1. Hg3VTe2F6 (space group C2/m): r²SCAN+U net magnetization 0.047 T
2. Cd3PI2Br (space group Pm, monoclinic): r²SCAN+rVV10 energy separation ΔE to the next valence band 0.02 eV
3. Zn2Te2O7 (space group P1, triclinic): r²SCAN + SOC valence-band spin splitting 2 meV, spin splitting of the conduction band 4 meV
4. Ba2Ag5Zn5 (space group Pmmm): r2SCAN per-atom electron population of the occupied Ba(5p) states 6.0, centroid of the occupied Ba 5p PDOS (EF = 0) -13.74 eV, per-atom electron population of the occupied Ag(4d) states 9.9, centroid of the occupied Ag 4d PDOS (EF = 0) -5.07 eV, per-atom electron population of the occupied Zn(3d) states 10, centroid of the occupied Zn 3d PDOS (EF = 0) -7.47 eV
5. CaAg2Au2 (space group I4/mmm, tetragonal): r2SCAN optical absorption per unit volume of a small spherical particle in water between 400 and 700 nm 32 μm²/μm³, optical absorption per unit volume of a small spherical particle in water between 700 and 1350 nm 7.3 μm²/μm³
6. YbIn2Se4 (space group Cccm, orthorhombic): HSE06 calculated band gap 1.4 eV
7. PdAu2Al6 (space group Immm, orthorhombic): r2SCAN density of states at the Fermi level with spin-orbit coupling 0.32 per eV per atom
8. Ca2Au2Bi (space group P4/mbm, tetragonal): r²SCAN+rVV10 imaginary part of the interband dielectric function at 0.5 eV 20, imaginary part of the interband dielectric function at 0.75 eV 11, imaginary part of the interband dielectric function at 1 eV 28, imaginary part of the interband dielectric function at 1.25 eV 19, imaginary part of the interband dielectric function at 1.5 eV 11, imaginary part of the interband dielectric function at 2 eV 23
9. Y3Ru3Ga (space group Cmcm, orthorhombic): r2SCAN reflectivity at 450 nm 54 %, reflectivity at 550 nm 54 %, reflectivity at 633 nm 58 %, reflectivity at 650 nm 58 %
10. CaSi (space group P212121): r²SCAN shifted to the HSE06 gap refractive index na at 589 nm 3.92, RI at 589 nm (along b) 4.32, refractive index along the c axis at 589 nm 4.58
11. Zr5Ru6Zn (space group Immm, orthorhombic): r2SCAN C44 74.8 GPa, C55 106 GPa, C66 76.9 GPa
12. Zr3Ti2 (space group C2/c, monoclinic): r2SCAN B0 101 GPa
13. InAlS3 (space group P61): r2SCAN energy above the ground-state hull 0.0 meV atom⁻¹, energy of cohesion 3.99 eV/atom, volumetric mass density 3.32 g/cm3
14. Sr3Pd (space group Cmcm): r²SCAN+rVV10 ε1 at 633 nm -7.1, imaginary permittivity ε″ at 633 nm 7.3
15. olivine-type CaYGaO4: r2SCAN Pugh's ductility index (B/G) 2.14, longitudinal acoustic velocity 6.87 km s⁻¹, sound velocity vT (shear mode) 3.68 km s⁻¹, mean sound velocity vm 4.11 km s⁻¹, characteristic Debye temperature Θ 507 K, theoretical minimum κL 1.4 W/mK
16. K3Ca2NpSe6 (space group C2/m, monoclinic): r²SCAN+rVV10 closest Np–Se contact distance 2.78 angstrom, closest Ca–Se contact distance 2.96 angstrom, closest K–Se contact distance 3.23 angstrom
17. (NH4)2TiP4O13 (space group P-1, triclinic): r²SCAN+rVV10 calculated minimum direct band gap 3.47 eV
18. La8Pt5Au (space group I-4): r2SCAN density of states at the Fermi level with spin-orbit coupling 0.98 per eV per atom
19. IrAu2Zn5 (space group I4/mmm, tetragonal): r2SCAN E_f -0.2 eV/atom
20. Sc20Si12C (space group P2/m, monoclinic): r2SCAN E_f -0.8 eV/atom
21. Sc8AsP3Te4 (space group R-3m): r2SCAN B0 82 GPa
22. NbCo3B2 (space group P6/mmm, hexagonal): r2SCAN spectral width of the hyperbolic regime 0.00 eV, mean imaginary dielectric constant ε₂ due to interband transitions at wavelengths of 800 to 2500 nm 40
23. LaMgGeSi (space group I41/amd, tetragonal): r2SCAN E_f -0.7 eV/atom
24. La3AuGeSe7 (space group P63, hexagonal): r²SCAN+rVV10 volume per atom 26 Å³ per atom